Calculated properties

When the reaction N-H* + HfCp(NMe2)3 → N-Hf(NMe2)3* + CpH (HfCp(NMe2)3 = (cyclopentadienyl)tris(dimethylamido)hafnium) on TiN(111), with a full layer of NH in the places of the next N (0.93 nm² cell) is calculated with rev-vdW-DF2//r²SCAN+rVV10 (remark: r2SCAN+rVV10 missed its lab check on barriers; crowded by its periodic images), the activation energy from the adsorbed state is 2.10 eV and the ETS relative to the separated reactants is 1.30 eV.
When the reaction [C8H18O3P]* + Mo(CO)6 → [C8H18O3P]Mo(CO)5* + CO at a full inhibitor layer of octylphosphonic acid (bound by OctPO3H2 + NH2* → PC8H18O3* + NH3; 4.3 per nm²) on amorphous Si₃N₄, surface groups: 4.3 NH₂/nm² + 4.3 NH/nm² (lateral cell area: 1.16 nm²) is calculated with ωB97M-V//r²SCAN+rVV10 (remark: not checked against measurements; from a constrained structure, not a true saddle; its edge-sharing tetrahedra may be unusually reactive; one patch of a glass that a learned potential made; the slab has a lower form), the ETS relative to the separated reactants is 3.79 eV and the activation energy from the adsorbed state is 4.32 eV.
We ran rev-vdW-DF2//r²SCAN+rVV10 on HfCl4 adsorbed on a full inhibitor layer of p-toluidine (bound by toluidine → C7H8N* + ½ H2; 1.9 per nm²) on clean Ru(0001) surface (lateral cell area: 1.57 nm²) (remark: not checked against measurements) and found that its molecular ΔE_ads (negative for binding) is -0.87 eV.
When MoO2Cl2 adsorbed on a full inhibitor layer of (dimethylamino)trimethylsilane (bound by SiMe3(NMe2) → SiC3H9* + C2H6N*; 1.1 per nm²) on Mo(110) + (2×1)-O(3-fold hollow) at θ = 1/2 (supercell area 1.82 nm², p_gas = 10 Pa) is calculated with transition-state theory on r²SCAN+rVV10 (remark: not checked against measurements; the inhibitors move aside, over an unknown barrier; with estimated vibrations), the log10 θ_mol,eq (fractional, non-reactive) at 400 °C is 0.0.
When the reaction HfCp(NMe2)3 → Hf(C5H5)(NMe2)2* + NMe2* (HfCp(NMe2)3 = (cyclopentadienyl)tris(dimethylamido)hafnium) on clean tungsten-terminated WC(0001) (lateral cell area: 0.88 nm²) is calculated with RPBE//r²SCAN+rVV10 (remark: not checked against measurements), the reaction energy before product desorption, relative to the separated reactants is 1.21 eV.
We ran transition-state theory on rev-vdW-DF2//r²SCAN+rVV10 on the reaction HfCl4 → HfCl3* + Cl* at a full inhibitor layer of butylphosphonic acid (bound by BuPO3H2 → PC4H10O3* + H*; 2.8 per nm²), less one molecule per cell, on wurtzite CoO(0001) with 5.7 bridging OH per nm² (a model of cobalt's native oxide) (1.40 nm² cell, gas at 10 Pa) (remark: not checked against measurements; from a constrained structure, not a true saddle; in the adsorbed product the ligand only bridges to the surface; no saddle was found; the product can fall back, so it assumes a further step that takes 1 s; this method nearly closes the oxide's gap; with estimated vibrations) and found that its log10 of the site-normalised net rate (s⁻¹) at 150 °C, parallel reactions not considered is -1.4, its log10 of the site-normalised net rate (s⁻¹) at 250 °C, parallel reactions not considered is -1.0 and its log10 of the site-normalised net rate (s⁻¹) at 350 °C, parallel reactions not considered is -0.6.
We ran r²SCAN+rVV10 on H2O adsorbed on a full inhibitor layer of butanethiol (bound by BuSH + OH* → C4H9S* + H2O; 3.8 per nm²) on disordered RuO2 layer on Ru(0001), with 3.8 OH per nm² (a model of ruthenium's native oxide) (1.57 nm² cell) (remark: its electronic state is in doubt; one patch of a glass that a learned potential made) and found that its adsorption-induced change in cell dipole moment, positive with the positive end outward is 0.03 e Å, its adsorption-induced work function change is -0.03 eV, its shift in the adsorption energy due to zero-point vibrations is 0.12 eV and its ΔS_ads^harm at 250 °C, 1 bar is -168 J/(mol K).
We ran rev-vdW-DF2//r²SCAN+rVV10 on the reaction [C2H3O2]* + CoCp(CO)2 → [C2H3O2]Co(C5H5)(CO)* + CO (CoCp(CO)2 = dicarbonyl(cyclopentadienyl)cobalt) at a full inhibitor layer of acetic acid (bound by AcOH → C2H3O2* + ½ H2; 6.7 per nm²) on clean Cu(111) surface (lateral cell area: 1.48 nm²) (remark: not checked against measurements; its electronic state is in doubt) and found that its ETS relative to the separated reactants is 1.43 eV and its activation energy from the adsorbed state is 1.81 eV.
When H2 adsorbed on a full inhibitor layer of butylphosphonic acid (bound by BuPO3H2 + OH* → PC4H10O3* + H2O; 3.4 per nm²) on amorphous MoO₃ with an OH density of 4.1 nm⁻², as a model of native Mo oxide (lateral cell area: 1.46 nm²) is calculated with transition-state theory on ωB97M-V//r²SCAN+rVV10 (remark: r2SCAN+rVV10 missed its lab check on layers' densities and losses; one patch of a glass that a learned potential made; the reference surface relaxed to a lower form), the log10 of the rate coefficient for molecular desorption in s⁻¹ at 150 °C is 12.7, the log10 of the rate coefficient for molecular desorption in s⁻¹ at 250 °C is 12.7, the log10 of the rate coefficient for molecular desorption in s⁻¹ at 350 °C is 12.7 and the log10 of the rate coefficient for molecular desorption in s⁻¹ at 450 °C is 12.7.
We ran r²SCAN+rVV10 on the reaction GeCl4 → GeCl3* + Cl* (opening one of the surface's Si-Si bonds) on Si(110), with one H on each top Si atom (1.25 nm² cell) and found that its length of the new Ge-Si bond in the product is 2.43 Å and its length of the new Cl-Si bond in the product is 2.08 Å.
We ran transition-state theory on HSE06-D3(BJ)//r²SCAN+rVV10 on the reaction Mo(cht)(CO)2* + H2 → Mo(cht)(CO)(H2)* + CO on Cu2O(100) with 5.6 bridging OH per nm² (a model of copper's native oxide), carrying the product of Mo(cht)(CO)3 → Mo(cht)(CO)2* + CO (supercell area 1.43 nm², p_gas = 10 Pa) (remark: not checked against measurements; an unconfirmed saddle; the adsorbed and transition states count from slightly different forms of the surface; with estimated vibrations) and found that its log10 of the site-normalised net rate (s⁻¹) at 150 °C, parallel reactions not considered is -14.4, its log10 of the site-normalised net rate (s⁻¹) at 250 °C, parallel reactions not considered is -10.9, its log10 of the site-normalised net rate (s⁻¹) at 350 °C, parallel reactions not considered is -8.5 and its log10 of the site-normalised net rate (s⁻¹) at 450 °C, parallel reactions not considered is -6.8.
We ran ωB97M-V//r²SCAN+rVV10 on the reaction [C6H5FN]* + HfCl4 → Cl* + [C6H5FN]HfCl3 at a full inhibitor layer of FC6H4NH2 (bound by FC6H4NH2 + OH* → C6H5NF* + H2O; 3.3 per nm²), less one molecule per cell, on amorphous HfO₂ with 6.7×10¹⁴ OH/cm² (lateral cell area: 1.19 nm²) (remark: not checked against measurements; from a constrained structure, not a true saddle; one patch of a glass that a learned potential made) and found that its ETS relative to the separated reactants is -1.31 eV and its activation energy from the adsorbed state is 1.72 eV.